## monoclinic HfO2 (space group P21/c), F on O's site next to a vacancy of O, charge +1, on the O site with 4 Hf at 2.14 to 2.25 Å and the O site with 3 Hf at 2.04 to 2.14 Å, atom: Hf with 5 O at 2.04 to 2.19 Å and 1 F at 2.15 Å, 2.1 Å from the defect
HSE06 ΔSCF on r2SCAN geometries results
remark: such values missed their lab check, which had only other elements; the frozen core may make Hf's shifts 10 to 20% too large
core-level Hf 4f binding-energy shift (relative to the perfect crystal): -0.12 eV